## carbon [Fd-3m, #227], (111) surface plane, hydrogen-terminated film, 6.2 Å thick
DFT (LDA) results
EA: 1.14 eV

## TaSi3C4 [P3m1, #156], neutral Ta on the Si site (Ta_Si) (site 1 of 3), 32 atoms per supercell
DFT-PBE results
density of states N(E) averaged over approximately E_F ± 0.4 eV: 0.230 states/eV per atom